Simulation summary

r2SCAN meta-GGA gives tetragonal NpNaF4 in I4_1/amd, no. 141 a formation energy per atom of -3.75 eV/atom.

r2SCAN meta-GGA gives monoclinic Al2MnSe2S2 in C2, no. 5 a formation energy per atom of -1.12 eV/atom.

r2SCAN+U gives orthorhombic MnSeO4 in Pnma, no. 62 a formation energy per atom of -1.31 eV/atom.

r2SCAN meta-GGA predicts that IrP2O7 in P-1 has a formation energy per atom of -1.82 eV/atom.

r2SCAN meta-GGA predicts that EuTiO3Cl in C2/m has a formation energy per atom of -3.12 eV/atom.

r2SCAN+rVV10 gives AlPS4 in I222 a formation energy per atom of -0.68 eV/atom.

r2SCAN+U gives cubic Mn2Tl2O7 in Fd-3m, no. 227 a formation energy per atom of -1.43 eV/atom.

r2SCAN meta-GGA gives monoclinic MgBi2S4 in C2/m, no. 12 a formation energy per atom of -0.79 eV/atom.